At the DFT (r2SCAN) level, the deformation-type intrinsic stacking fault (I2) on (0001) in hexagonal hafnium (P6_3/mmc, No. 194) (under 2% tensile biaxial strain in the plane) (remark: not checked against measurements) shows a fault energy of 372 mJ/m².

According to PBEsol on r2SCAN geometries, the intrinsic-type stacking fault on the (111) plane of cubic silicon carbide (F-43m, No. 216) (under 3% tensile strain along the plane's normal, counting the work against that constant stress) (remark: not checked against measurements) has a fault energy of -26.5 mJ/m².

At the PBEsol on r2SCAN geometries level, the intrinsic-type stacking fault on the (111) plane of cubic gallium arsenide (F-43m, No. 216) (with 2×10²⁰ free holes per cm³) (remark: not checked against measurements) shows a fault energy of 48.0 mJ/m².

According to PBEsol on r2SCAN geometries, the intrinsic-type stacking fault on the (111) plane of cubic indium phosphide (F-43m, No. 216) (under 3% compressive strain along the plane's normal, counting the work against that constant stress) (remark: not checked against measurements) has a fault energy of 27.3 mJ/m².

According to PBEsol on r2SCAN geometries, the (0001) I1 intrinsic stacking fault in hexagonal cadmium sulfide (P6_3mc, No. 186) (under 2% compressive biaxial strain in the plane) (remark: not checked against measurements) has a fault energy of 2.4 mJ/m².

At the LDA on r2SCAN geometries level, the extrinsic stacking fault on (0001) in ZnS (P63mc) (remark: not checked against measurements) shows a fault energy of -26.4 mJ/m².

At the DFT (r2SCAN) level, the inversion domain boundary of Holt's type on (10-10) in AlN (P63mc) (after sliding sideways from the ideal structure) (remark: not checked against measurements) shows a fault energy of 6378 mJ/m².

According to DFT (r2SCAN), the coherent twin boundary on (111) in BAs (F-43m) (a rotation twin, under 3% compressive strain along the plane's normal, counting the work against that constant stress) (remark: not checked against measurements) has a fault energy of 44.1 mJ/m².

According to HSE06 on r2SCAN geometries, the I2 stacking fault on (0001) in a random wurtzite Al0.75Sc0.25N alloy (without segregation) (remark: the same calculation in r2SCAN missed its lab check) has a fault energy of 439 mJ/m².

At the HSE06 on r2SCAN geometries level, the intrinsic-type stacking fault on the (111) plane of cubic cadmium telluride (F-43m, No. 216) (under 2% tensile biaxial strain in the plane) (remark: not checked against measurements) shows a fault energy of 10.7 mJ/m².

According to HSE06 on r2SCAN geometries, the coherent twin boundary on (111) in InAs (F-43m) (a rotation twin, under 3% compressive strain along the plane's normal, counting the work against that constant stress) (remark: not checked against measurements) has a fault energy of 16.4 mJ/m².

According to PBEsol on r2SCAN geometries, the I2 basal stacking fault on (0001) in an hcp Ru0.667Mo0.333 random solid solution (without segregation) (remark: the same calculation in r2SCAN missed its lab check) has a fault energy of 347 mJ/m².

At the DFT (r2SCAN) level, the intrinsic-type stacking fault on the (111) plane of cubic silicon (Fd-3m, No. 227) (under 2% tensile biaxial strain in the plane) (remark: not checked against measurements) shows a fault energy of 81.2 mJ/m².

At the LDA on r2SCAN geometries level, the (111) CTB in cubic zinc telluride (F-43m, No. 216) (a rotation twin, with 2×10²⁰ free holes per cm³) (remark: not checked against measurements) shows a fault energy of 11.4 mJ/m².

According to PBEsol on r2SCAN geometries, the intrinsic-type stacking fault on the (111) plane of cubic aluminum arsenide (F-43m, No. 216) (in a short supercell) (remark: the same calculation in r2SCAN missed its lab check on alloys) has a fault energy of 17.0 mJ/m².

According to PBEsol on r2SCAN geometries, the intrinsic-type stacking fault on the (111) plane of cubic iridium (Fm-3m, No. 225) (under 2% compressive biaxial strain in the plane) (remark: not checked against measurements) has a fault energy of 401 mJ/m².

At the HSE06 on r2SCAN geometries level, the intrinsic-type stacking fault on the (111) plane of cubic germanium (Fd-3m, No. 227) (under 2% compressive biaxial strain in the plane) (remark: not checked against measurements) shows a fault energy of 51.8 mJ/m².

According to DFT (r2SCAN), an intrinsic stacking fault parallel to (111) in randomly alloyed cubic (zinc-blende) ZnSe0.25S0.75 (without segregation) (remark: this method missed its lab check) has a fault energy of 13.7 mJ/m².

According to DFT (r2SCAN), the embedded four-layer slab with cubic stacking on (0001) in hexagonal gallium nitride (P6_3mc, No. 186) (both faces together) (remark: not checked against measurements) has a fault energy of 107 mJ/m² and a fault energy before relaxation of 108 mJ/m².

According to HSE06 on r2SCAN geometries, the intrinsic-type stacking fault on the (111) plane of cubic indium antimonide (F-43m, No. 216) (under 2% compressive biaxial strain in the plane) (remark: not checked against measurements) has a fault energy of 25.7 mJ/m².

According to DFT (r2SCAN), the (0001) I1 intrinsic stacking fault in hexagonal indium nitride (P6_3mc, No. 186) (under 3% tensile strain along the plane's normal, counting the work against that constant stress) (remark: not checked against measurements) has a fault energy of 30.7 mJ/m².

At the DFT (r2SCAN) level, the (111) CTB in cubic gallium phosphide (F-43m, No. 216) (a rotation twin, with 2×10²⁰ free electrons per cm³) (remark: not checked against measurements) shows a fault energy of 20.0 mJ/m².

At the LDA on r2SCAN geometries level, the I1 stacking fault on (0001) in Zr (P63/mmc) (under 2% compressive biaxial strain in the plane) (remark: not checked against measurements) shows a fault energy of 138 mJ/m².

At the DFT (r2SCAN) level, an intrinsic stacking fault parallel to (111) in randomly alloyed cubic (zinc-blende) In0.5Al0.5P (without segregation) (remark: this method missed its lab check) shows a fault energy of 18.2 mJ/m².